DFT results

Formula, System, Functional, Pt Hirshfeld charge [e], Lowest Hirshfeld (stockholder) charge at any one bromine centre [e], Most positive stockholder (Hirshfeld) charge of any Br atom [e], Hirshfeld Nα − Nβ for the Pt atom, Lowest Hirshfeld spin population on a single Br atom, Highest Br Hirshfeld spin population
gaseous PtBr3, name: platinum tribromide, ωB97X-D3(BJ), 0.35, -0.12, -0.10, 0.55, -0.02, 0.23